Crystal  Symmetry  System  Method  Remark  Result
Si at the Σ13 (31-40)[0001] symmetric tilt grain boundary in hcp Ru  -  one solute atom per 0.83 nm²  r2SCAN  this method missed its lab check  segregation energy at the most stable site, relative to a substitutional site in bulk Ru (negative = favorable segregation) -1.45 eV
amorphous oxide with a metal composition of In:Ga:Zn = 5:1:6  -  Ga atom (neighbours O at 1.86, 1.87 and 1.88 Å; nearest metal Zn at 2.79 Å; 1.86 Å from the defect) with the most spin in its sphere at an O vacancy (charge +1; the missing O was bonded to 1 In, 1 Ga and 1 Zn; nearest metals Zn at 1.7 Å, Ga at 1.9 Å, In at 2.7 Å, Zn at 3.3 Å and Zn at 3.3 Å)  HSE06 on r2SCAN geometries  a learned potential made the glass; it may ionize in a larger cell; this form is never the stable one in HSE06  atomic s spin population ρ<sub>s</sub> in the PAW sphere 0.085 electrons; n<sub>p</sub>↑ − n<sub>p</sub>↓ within the atomic PAW sphere 0.094 electrons; d spin density integrated over the atom's PAW sphere 0.010 electrons
gaseous Mo(CO)(PMe3)  -  name: carbonyl(trimethylphosphine)molybdenum  ωB97X-D3(BJ)  -  Mo–C distance (center to ligand) 1.846 Å; Mo–P distance 2.345 Å; ∠C–Mo–P 80 °
gaseous WCl5(NH2)  -  name: amidopentachlorotungsten  binary-encounter-Bethe (BEB) theory on Hartree-Fock orbitals with an ωB97M-V threshold  not checked against measurements; Hartree-Fock's electronic state may differ from DFT's  electron-impact ionisation rate coefficient for Maxwellian electrons at kT = 2 eV 3e-16 m³/s; electron-impact ionisation rate coefficient for Maxwellian electrons at kT = 3 eV 3.1e-15 m³/s; electron-impact ionisation rate coefficient for Maxwellian electrons at kT = 5 eV 2.4e-14 m³/s; electron-impact ionisation rate coefficient for Maxwellian electrons at kT = 10 eV 1.4e-13 m³/s
decomposition SiH<sub>2</sub>Cl<sub>2</sub>* → SiHCl<sub>2</sub>* + H* over Si-terminated PtSi(011), indexed with b < a < c  -  -  harmonic transition-state theory on RPBE//rev-vdW-DF2  the reactant is unbound in this method, so this means little  log10 of the forward rate constant in s⁻¹ at 200 °C 9.1; log10 of the forward rate constant in s⁻¹ at 300 °C 9.6; log10 of the forward rate constant in s⁻¹ at 400 °C 10.0
CoSi<sub>2</sub>(111) (bare, Si-Co-Si termination)  -  surface Si atom (bonded to 3 Co, and to N of the adsorbate; 0.2 Å above the adsorbate-free surface's top heavy atom) beside intact adsorbed SiMe3(NMe2), adsorbed at an areal density of 0.91/nm²  r2SCAN+rVV10  -  minimum Si–Co bond length 2.29 Å; Si-Co bond length (max) 2.34 Å; Si(surface)-N(adsorbate) bond distance 2.07 Å
loss of one F atom from adsorbed Al(C<sub>2</sub>H<sub>5</sub>)F to the surface, forming Al(C<sub>2</sub>H<sub>5</sub>)* and F*, on Al-terminated Al<sub>3</sub>Ti(110)  -  -  r2SCAN+rVV10//rev-vdW-DF2  this method puts whole depositions too far uphill  energy change of the surface reaction, each species adsorbed on its own 0.48 eV
tetragonal tin(II) oxide  -  K interstitial defect (K<sub>i</sub>)  r2SCAN+rVV10  -  nearest-neighbour K–O distance, charge state +1 2.54 Å
gas-phase reaction Te(NEtMe)2 + NH3 → Te(NH2)(NEtMe) + HNEtMe  -  -  r2SCAN-D4//PBE0-D3(BJ)  not checked against measurements  heat of reaction at 298 K (ΔH, negative if exothermic) 8.8 kJ mol⁻¹
SiBr<sub>3</sub>I(ads) on TiSi(210) (Si-term., b < c < a)  -  -  detailed balance with unit sticking on optB88-vdW//rev-vdW-DF2  the same calculation in rev-vdW-DF2 missed its lab check on binding energies; some starts fell apart, so it may be short-lived  desorption rate constant at 200 °C, log10(k/s⁻¹) 6.5; desorption rate constant at 300 °C, log10(k/s⁻¹) 8.3; desorption rate constant at 400 °C, log10(k/s⁻¹) 9.5
the reaction B2* → 2 B* on Si-terminated NbSi2(10-12)  -  -  r2SCAN+rVV10//rev-vdW-DF2  not checked against measurements  energy change of the surface reaction, each species adsorbed on its own -0.73 eV
antipolar o-phase of Hf<sub>0.5</sub>Zr<sub>0.5</sub>O<sub>2</sub> with space group P 2_1/b 2_1/c 2_1/a (Pbca)  -  in-plane lattice fixed to the polar phase's (001) plane at +2% biaxial strain, most stable orientation of this phase, one Hf<sub>16</sub>Zr<sub>16</sub>O<sub>64</sub> special quasirandom structure  HSE06 on r2SCAN+rVV10 geometries  not checked against measurements  ΔE vs. polar Pca21 film -12.1 meV per formula unit
cubic carbon (C)  Fd-3m, #227  C primary knock-on atom (PKA), E<sub>PKA</sub> = 35.7 eV, single run, coordination 4 C, 184-atom box, 0 K, recoil angle ≈3° to [111] and 3° to a PKA-to-neighbor bond vector, impact parameter b = 0.1 Å for C 1.5 Å ahead  r2SCAN molecular dynamics  -  potential energy relative to the perfect crystal at 2.45 fs 12.56 eV; potential energy relative to the perfect crystal at 3.79 fs 22.54 eV; potential energy relative to the perfect crystal at 5.23 fs 14.07 eV; potential energy relative to the perfect crystal at 7.05 fs 12.69 eV; potential energy relative to the perfect crystal at 11.37 fs 20.13 eV; potential energy relative to the perfect crystal at 16.95 fs 25.53 eV
HfO<sub>2</sub>(-111) (monoclinic, hydroxylated, terminal OH 2.3/nm², bridging OH 2.3/nm²)  -  band of the bend of OH bonded to two Hf (the highest in wavenumber of 5 such; one mode per cell) at the reacting site after the step O-H* + HfBr4 → O-HfBr3* + HBr, in-plane cell area of 1.3 nm²  PBEsol  such values missed their lab check in r2SCAN+rVV10; the product may have lower forms  ω<sub>harm</sub> 1155 1/cm
gaseous W(OMe)⁺  -  quintet, cation of: methoxotungsten  ωB97X-D3(BJ)  -  zero-point vibrational energy 1.131 eV; lowest harmonic wavenumber ν̃_min 109 1/cm; max. harmonic vib. freq. 3202 1/cm
the gas-phase dissociation IrMeF2 → IrMeF + F  -  -  ωB97M-V//ωB97X-D3(BJ)  not checked against measurements; a ground state's spin is unsure  BDE(0 K) 4.52 eV